Computed values

Crystal; Method; log₁₀(ρ_c in Ω·cm²)
a-Ti0.50(Si,Ge)0.50/Si0.5Ge0.5 contact sample 12 with the Al dopant at void site 2 of the film (neighbours: 4 Ge, 2 Si); a tunnelling model on r2SCAN (VASP, relaxed); -9.16
Sn-doped a-Ti0.50Si0.50/Si contact (sample 4, dopant on Si site 2 in the film, coordination 5 Ti + 2 Si); a tunnelling model on HSE06 + spin-orbit coupling; -9.32
P substituting for Ge in plane 3 (site 3, 1 Ge and 3 Si neighbors) at the a-Ti0.50(Si,Ge)0.50/Si0.5Ge0.5 interface, sample 4; a tunnelling model on r2SCAN (VASP, relaxed); -9.31
Sb for Si in plane 4 (site 6, with 4 Si as neighbours) at a contact of amorphous Ti0.50Si0.50 on Si, wide sample 6; a tunnelling model on HSE06 + spin-orbit coupling; -9.34
In for Si in plane 1 (site 1, with 1 Ti and 4 Si as neighbours) at a contact of amorphous Ti0.50Si0.50 on Si, wide sample 10; a tunnelling model on HSE06 (VASP, unrelaxed); -8.72
wide sample 1 of the Si/amorphous Ti0.50Si0.50 interface with As in place of Si at site 7 of layer 2 (surrounded by 2 Ti and 4 Si); a tunnelling model on HSE06 + spin-orbit coupling; -9.34
As dopant occupying Si site 1 in plane 1 of an amorphous Co0.50Si0.50 contact to Si (1 Co and 3 Si nearest neighbors, sample 2); a tunnelling model on HSE06 + spin-orbit coupling; -8.87
Se-on-Si defect in atomic layer 1 (site 1, next to 4 Si atoms) of the Si/amorphous Pt0.50Si0.50 junction, sample 1; a tunnelling model on HSE06 + spin-orbit coupling; -9.10
Sb for Si in plane 4 (site 2, with 2 Ge and 2 Si as neighbours) at a contact of amorphous Ti0.50(Si,Ge)0.50 on Si0.5Ge0.5, sample 13; a tunnelling model on r2SCAN (VASP, relaxed); -9.43
Ga-doped a-Ti0.50Si0.50/Si contact (sample 11, dopant on Si site 1 in the film, coordination 6 Ti + 2 Si); a tunnelling model on r2SCAN (VASP, relaxed); -8.84
substitutional B on Si site 1 (1 Ge and 3 Si neighbors) in layer 3 of the a-Ti0.33(Si,Ge)0.67/Si0.5Ge0.5 interface (sample 3); a tunnelling model on r2SCAN (VASP, relaxed); -9.39
substitutional Se on Si site 1 (1 Ge and 3 Si neighbors) in layer 3 of the a-Ti0.33(Si,Ge)0.67/Si0.5Ge0.5 interface (sample 3); a tunnelling model on r2SCAN (VASP, relaxed); -9.50
substitutional Ga on Si site 1 (2 Ge and 2 Si neighbors) in layer 4 of the a-Ti0.50(Si,Ge)0.50/Si0.5Ge0.5 interface (sample 1); a tunnelling model on r2SCAN (VASP, relaxed); -9.38
C for Si in plane 4 (site 1, with 4 Si as neighbours) at a contact of amorphous Ti0.50Si0.50 on Si, wide sample 5; a tunnelling model on HSE06 + spin-orbit coupling; -8.96
substitutional Al on Si site 6 (9 Ti neighbors) in the amorphous Ti0.62Si0.38 contact film on Si (sample 2); a tunnelling model on HSE06 + spin-orbit coupling; -8.54
P for Si in plane 1 (site 3, with 4 Co and 2 Si as neighbours) at a contact of amorphous Co0.50Si0.50 on Si, sample 2; a tunnelling model on r2SCAN (VASP, relaxed); -8.95
substitutional Sn atom on Ge site 4 of atomic plane 1, coordinated by 2 Ti and 2 Si, in wide sample 5 of an amorphous Ti0.50(Si,Ge)0.50 contact to Si0.5Ge0.5; a tunnelling model on r2SCAN (our DFT code, on VASP's structure); -8.86
Se for Si in the film (site 13, with 6 Ti and 1 Si as neighbours) at a contact of amorphous Ti0.50Si0.50 on Si, sample 8; a tunnelling model on HSE06 + spin-orbit coupling; -8.95
P for Si in the film (site 4, with 5 Ti and 3 Si as neighbours) at a contact of amorphous Ti0.50Si0.50 on Si, sample 14; a tunnelling model on HSE06 + spin-orbit coupling; -9.09
P-on-Si defect in atomic layer 2 (site 4, next to 4 Si atoms) of the Si/amorphous Pt0.50Si0.50 junction, sample 2; a tunnelling model on r2SCAN (VASP, relaxed); -9.23
As-on-Si defect in atomic layer 1 (site 1, next to 4 Si atoms) of the Si/amorphous Y0.33Si0.67 junction, sample 4; a tunnelling model on HSE06 + spin-orbit coupling; -8.99
sample 3 of the a-Ti0.62(Si,Ge)0.38/Si0.5Ge0.5 junction with S-for-Ge substitution in the amorphous layer (site 8, coordination shell of 9 Ti); a tunnelling model on r2SCAN (VASP, relaxed, force limit: 0.01); -8.97
B-on-Si defect in atomic layer 3 (site 1, next to 4 Si atoms) of the Si/amorphous Ti0.50Si0.50 junction, sample 27; a tunnelling model on r2SCAN (our DFT code, unrelaxed); -9.11
B-on-Si defect in atomic layer 4 (site 1, next to 4 Si atoms) of the Si/amorphous Co0.50Si0.50 junction, sample 3; a tunnelling model on r2SCAN (our DFT code, on VASP's structure, k points: 6); -9.46